First-principles data

PBE+D3(BJ) gives neutral Va$_\text{Se}$ (site 3 of 3) in HfSSe in Cm, #8 (27-atom host supercell, chemical potentials taken from the elemental phases) an E$_{form}$ of 3.48 eV.
PBE+D3 gives neutral Va$_\text{C}$ (6-fold site) in Ga$_4$C$_3$ in R-3m, #166 (28-site supercell, μ_Ga at the Ga-rich limit) (remark: doubtful: it includes the strain energy of another functional's geometry) an E$_{form}$ of 1.35 eV.
MACE-MPA-0 (machine-learned potential) predicts that neutral Va$_\text{Te}$ (6-fold site) in a sheet of LaTe$_3$ (lanthanum tritelluride) (32-site supercell, μ_Te at the Te-rich limit) has an E$_{form}$ of 0.78 eV.
LAK gives neutral H$_\text{i}$ in ordered Sn$_{0.25}$Ge$_{0.75}$O$_2$ in Cmmm, #65 (24-atom host supercell, chemical potentials taken from the elemental phases) (remark: doubtful: it includes the strain energy of another functional's geometry) an E$_{form}$ of 1.74 eV.
PBE+D3(BJ) predicts that a neutral S vacancy (next to 3 Nb) in NbMoSe2S2 in P3m1 (24-atom cell, from the pure elements) has an E$_{form}$ of 3.01 eV.
MACE-MPA-0+D3(BJ) (machine-learned potential) gives neutral Va$_\text{Sr}$ in cubic strontium titanate in Pm-3m, #221 (35-atom host supercell, chemical potentials taken from the elemental phases) an E$_{form}$ of 8.56 eV.
PET-OMat-S (machine-learned potential) gives neutral Sc$_\text{Al}$ in ScAlSb$_2$ in R3m, #160 (28-atom host supercell, chemical potentials taken from the elemental phases) an E$_{form}$ of -0.63 eV.
MACE-MPA-0 (machine-learned potential) predicts that a neutral Zn-on-Cd antisite in ZnCdTi2O6 in R3 (40-atom cell, μi = μi(pure element)) has an E$_{form}$ of -0.44 eV.
DFT (LDA) gives neutral Va$_\text{P}$ (site 2 of 3) in a sheet of AsP (36-site supercell, μ_P at the P-rich limit) an E$_{form}$ of 0.96 eV.
PET-OMat-S (machine-learned potential) predicts that neutral Va$_\text{Al}$ in GaAl$_2$As$_3$ in Imm2, #44 (30-atom host supercell, chemical potentials taken from the elemental phases) has an E$_{form}$ of 3.80 eV.
PET-OMat-S (machine-learned potential) predicts that neutral Va$_\text{Sc}$ (site 3 of 3) in Sc$_3$InAlN$_5$ in R3m, #160 (30-atom host supercell, chemical potentials taken from the elemental phases) has an E$_{form}$ of 8.70 eV.
DFT (LDA) gives neutral Mo$_\text{i}$ in ordered W$_{0.25}$Mo$_{0.75}$Te$_2$ in Pmm2, #25 (24-atom host supercell, chemical potentials taken from the elemental phases) an E$_{form}$ of 3.00 eV.